Calculations on Hf2Ti4SiGeO16 (space group I222) with DFT (PBE) (remark: doubtful) yield a hole eff. mass (directional harmonic avg.) of 2.027 mₑ.
Calculations on BaSrHf2O6 (space group I-42m) with mBJ (remark: doubtful) yield a hole eff. mass (directional harmonic avg.) of 2.507 mₑ.
Calculations on a nanosheet of P-aurous bromide (1L) with r2SCAN+D3(BJ) (remark: doubtful) yield a hole eff. mass (directional harmonic avg.) of 0.523 mₑ.
With DFT (PBEsol), we obtain for Ga2Al2CO4 (space group Cc) (remark: doubtful) a hole eff. mass (directional harmonic avg.) of 4.227 mₑ.
Calculations on ScInAl2N4 (scandium indium aluminum nitride) (space group R-3m) with rev-vdW-DF2 yield a hole eff. mass (directional harmonic avg.) of 0.682 mₑ.
With DFT (PBE), we obtain for SnSi2Ge3 (space group Imm2) (remark: doubtful: the gap is so narrow that the bands may be inverted) a hole eff. mass (directional harmonic avg.) of 0.047 mₑ.
Calculations on Zr2O2STe (space group P21) with DFT (PBE) yield a hole eff. mass (directional harmonic avg.) of 0.585 mₑ.
With DFT (PBEsol), we obtain for Ti4Ba2PbSrO12 (space group I4/mmm) (remark: doubtful) a hole eff. mass (directional harmonic avg.) of 1.284 mₑ.
Calculations on a sheet of Mo2S3Se (space group P21/m) (2 layers) with rev-vdW-DF2 yield a hole eff. mass (directional harmonic avg.) of 1.038 mₑ.
Calculations on LiNCO (space group Cm) with DFT (PBE) (remark: doubtful) yield a hole eff. mass (directional harmonic avg.) of 2.224 mₑ.
Calculations on MgBaLi2As2O8 (space group P-3) with PBEsol+D3 (remark: doubtful) yield a hole eff. mass (directional harmonic avg.) of 2.453 mₑ.
Calculations on K3BiS4 (space group Cmc21) with DFT (PBE) yield a hole eff. mass (directional harmonic avg.) of 1.446 mₑ.
With PBE+D4, we obtain for InGaSe3 (space group R3m) a hole eff. mass (directional harmonic avg.) of 0.688 mₑ, a VRH shear modulus G of 18.01 GPa, a Hill Young's modulus E_H of 46.63 GPa, an elastic tensor component C11 of 88.78 GPa and an elastic tensor component C12 of 31.78 GPa.
Calculations on Mg5ZnAl4N8 (space group P1) with DFT (PBEsol) yield a hole eff. mass (directional harmonic avg.) of 1.805 mₑ.
With DFT-LDA, we obtain for a nanosheet of diantimony triselenide (Sb2Se3) (space group Pnma) (1L) a hole eff. mass (directional harmonic avg.) of 0.559 mₑ.
With DFT-LDA, we obtain for ordered Zn0.25Cd0.75Se (space group I-42m) a hole eff. mass (directional harmonic avg.) of 0.192 mₑ.
With MS2, we obtain for WSSe (space group P3m1) a hole eff. mass (directional harmonic avg.) of 1.010 mₑ.
Calculations on Mg2CdHg3S6 (magnesium cadmium mercury sulfide) (space group Cm) with r2SCAN meta-GGA yield a hole eff. mass (directional harmonic avg.) of 0.308 mₑ, a max. Γ phonon freq. (computed cell) of 337.8 cm-1 and an excess enthalpy over a mechanical mixture of R3m CdHgS2 and R3m MgHgS2 of -0.216 meV per atom.
With non-SCC DFTB+LJ (tight binding), we obtain for a nanosheet of 3R-moly disulfide (N = 2 layers) a hole eff. mass (directional harmonic avg.) of 0.672 mₑ.
With DFT-LDA, we obtain for a nanosheet of ordered Mg0.5Hg0.5I2 (space group P21/m) (N = 2 layers) (remark: doubtful) a hole eff. mass (directional harmonic avg.) of 0.980 mₑ.
Calculations on Sn2PbO4 (tin lead oxide) (space group P42/mbc) with DFT (PBEsol) (remark: doubtful: the gap is so narrow that the bands may be inverted) yield a hole eff. mass (directional harmonic avg.) of 0.902 mₑ.
With DFT (PBEsol), we obtain for Al6P2As3Sb (space group Cm) a hole eff. mass (directional harmonic avg.) of 0.320 mₑ.
With optB86b-vdW, we obtain for Na2TaNbO6 (space group P4/m) (remark: doubtful) a hole eff. mass (directional harmonic avg.) of 1.706 mₑ.
With PBEsol+D3, we obtain for a nanosheet of Sn3Se2S4 (space group P-1) (1L) a hole eff. mass (directional harmonic avg.) of 0.426 mₑ.
Calculations on a nanosheet of boron nitride (BN) (space group P-6m2) (N = 3 layers) with r2SCAN+rVV10 yield a hole eff. mass (directional harmonic avg.) of 2.234 mₑ.
With LAK, we obtain for titanium orthosilicate (TiSiO4) (space group Cmmm) a hole eff. mass (directional harmonic avg.) of 1.767 mₑ.
Calculations on Ge2SiCN4O2 (space group P1) with DFT (PBEsol) yield a hole eff. mass (directional harmonic avg.) of 1.560 mₑ and an excess enthalpy over a mechanical mixture of Cc GeSiN2O and Cc GeCN2O of 24.54 meV per atom.
With DFT (PBEsol), we obtain for ordered ZnS0.4Te0.6 (space group R3m) a hole eff. mass (directional harmonic avg.) of 0.198 mₑ.
With DFT (PBEsol), we obtain for MgBaLi2P2O8 (space group P-3) (remark: doubtful) a hole eff. mass (directional harmonic avg.) of 3.024 mₑ.
With DFT-LDA, we obtain for ScZnAlO4 (scandium zinc aluminum oxide) (space group R3m) (remark: doubtful) a hole eff. mass (directional harmonic avg.) of 1.069 mₑ.
With DFT (PBEsol), we obtain for In2GaP3 (indium gallium phosphide) (space group Cmc21) a hole eff. mass (directional harmonic avg.) of 0.187 mₑ.
Calculations on a nanosheet of orthorhombic germanium(II) sulfide (space group Pnma) (N = 2 layers) with r2SCAN+rVV10 (remark: doubtful) yield a hole eff. mass (directional harmonic avg.) of 0.384 mₑ.